compound; space group; method; D_calc [g/cm3]; average nearest-neighbor distance ⟨d_NN⟩ [Å]; cell length a [Å]; b-axis length [Å]; length of lattice vector c [Å]; average of the 4 shortest interatomic distances from the P site [Å]
Al2InB2Sb4P; Imm2; r2SCAN; 4.945; 2.340; 4.037; 20.53; 5.741; 2.444